Computed values

Compound	Case	Method	Remark	Average first-shell distance around selenium [angstrom]	Distance from Se to its closest neighboring atom [angstrom]	Longest Se nearest-neighbor bond length [angstrom]	Se off-center displacement [angstrom]	avg. NN bond length of the replaced host atom (undoped) [angstrom]
heavily selenium-doped β-Ga2O3 (C2/m) with dopants occupying 5.56% of the oxygen sites (3.2×10²¹ atoms/cm³)	periodic array of neutral dopants, site beside 3 Ga (1 of them tetrahedral), at the undoped r2SCAN lattice, site symmetry m	r²SCAN	not checked against measurements	2.301	2.230	2.336	0.54	1.909